According to LAK ΔSCF on r2SCAN geometries, an O atom (of a hydroxyl; neighbours In at 2.12 Å (which has 6 O), In at 2.23 Å (5 O), In at 2.58 Å (5 O); H at 0.978 Å; 0.98 Å from the defect) at interstitial H (charge -1; as a hydroxyl; nearest metals Ga at 2.4 Å, In at 2.6 Å, In at 2.7 Å, Ga at 2.7 Å and Ga at 2.9 Å) in underdense amorphous InGaZnO4 of density 5.53 g/cm³ (remark: a learned potential made the glass; metals trap two of the electrons, and in HSE06 such forms are almost never as stable as charge +1; without the cell's charged background, about 0.2 eV higher per unit of positive charge) has a ΔEB(O 1s) with respect to the pristine-film O average of 0.75 eV.

According to HSE06 ΔSCF on r2SCAN+rVV10 geometries, an O atom (in a molecule with no bond to the surface; bonded to C and Si) of intact adsorbed SiPh(OMe)3 on amorphous SiO2 surface with OH at an areal density of 4.1 nm⁻² (coverage 0.69 × 10¹⁴ cm⁻²) (remark: not checked against measurements; one small patch, and a learned potential made the glass; the surface is metastable, as it has a lower form) has a core-level O 1s binding-energy shift (relative to O bonded to C and Si in gaseous SiPh(OMe)3) of 0.16 eV.